DFT results

Crystal	Space group	Case	Theory	Average nearest-neighbor distance ⟨d<sub>NN</sub>⟩ [Å]
NaNCO	R-3	on the lattice of AgNCO	DFT-r2SCAN	1.476